Simulation summary

Q: What does r²SCAN give for Be₄MnP (space group F4̄3m)?
A: The shear modulus is 151 GPa and the Young's modulus is 340 GPa.

Task: estimate the r²SCAN result for PtK₂F₆ (space group P3̄m1).
Answer: shear modulus 16 GPa and Young's modulus 42 GPa

Q: What does r²SCAN give for titanite-type TaAlCaO₅?
A: The shear modulus is 47.2 GPa and the Young's modulus is 125 GPa.

Q: What does GGA-PBE give for LiBC (space group P6̄m2)?
A: The shear modulus is 118 GPa and the Young's modulus is 281 GPa.